First-principles data

Task: estimate the r2SCAN+U result for the (01-12) face of BaAg2MnV2O8 in P-3, No. 147.
Answer: surface energy σ 0.6 J/m^2

Task: estimate the r2SCAN+rVV10 result for SmCrS3 in Pnma, No. 62 (remark: 4f moments left out).
Answer: magnetic moment per atom 0.0 μB/atom

Task: estimate the r²SCAN result for Ti2SiN in P63/mmc.
Answer: magnetic moment per atom 0.0 μB/atom

Task: estimate the r2SCAN with the gap of HSE06, with independent particles result for Li2MgSi in P-43m, No. 215.
Answer: optical constant k of the film at 193 nm 2.16 and Re(ñ) of the film at 193 nm 0.47